## NiCoFe2 (Fm-3m)
EAM (force field) results
cell volume per atom: 11.5 Å^3/atom